Calculated properties

formula, symmetry, system, functional, remark, result
AlSc2Y, "P4/mmm, No. 123", "neutral Sc-on-Al antisite (Sc(Al)), supercell of 32 atoms", DFT-r2SCAN, -, average outward displacement of the defect's nearest neighbors 0.044 Å; largest displacement of a host atom 0.063 Å
Mg4Rh2PtAu, R-3m, "neutral Pt vacancy, 32-atom cell", DFT-r2SCAN, -, mean density of states in a window of roughly ±0.4 eV centred on EF 0.259 states/eV per atom
PtCaP, "P-6m2, No. 187", -, vdW-DF, -, mean density of states in a window of roughly ±0.2 eV centred on EF 0.406 states/eV per atom; mean Fermi velocity ⟨vF⟩ 6.800 10⁵ m/s
Ag7CuRh6, "Amm2, No. 38", -, MACE-MPA-0 (machine-learned potential), -, bulk modulus B 118 GPa
Au3TlO6, "C2/m, No. 12", -, rVV10, without LO-TO splitting, highest-frequency Γ mode without LO–TO splitting 614 1/cm
HfNb2C3, P-3m1, -, r2SCAN+SOC, -, mean density of states in a window of roughly ±0.4 eV centred on EF 0.288 states/eV per atom
BiInSc4N2, "P-6m2, No. 187", -, DFT-PBEsol, -, bulk modulus B 108 GPa
CdBeSe2, "I-42d, No. 122", "neutral vacant Be site (Va(Be)), supercell of 32 atoms", DFT-r2SCAN, "doubtful: the moment doesn't fit the electron count, so bands are partly filled on this k-mesh", total spin moment per cell 1.777 Bohr magnetons; highest spin magnetic moment among all atomic sites 0.193 Bohr magnetons
ZnIrBa2O6, "Fm-3m, No. 225", "F incorporated on the O sublattice (F(O)), 1 out of 18", BEEF-vdW, not the ground state; doubtful: it includes the strain energy of another functional's geometry, energy of substitution -1.50 eV
Sn2Zn3Pt2, "P63/mmc, No. 194", "neutral vacant Pt site (Va(Pt)) (11-fold site), supercell of 42 atoms", WC, -, mean density of states in a window of roughly ±0.4 eV centred on EF 0.279 states/eV per atom
Sc2ZrS3, P63/mmc, "Ti substituting for Zr, 1 in 6", DFT-PBEsol, -, mean density of states in a window of roughly ±0.4 eV centred on EF 0.483 states/eV per atom
In2Al4P3Sb3, P3m1, "Cd substituting for In (next to 3 P and 1 Sb), 1 in 8", r2SCAN0, doubtful, total spin moment per cell 0.000 Bohr magnetons; highest spin magnetic moment among all atomic sites 0.000 Bohr magnetons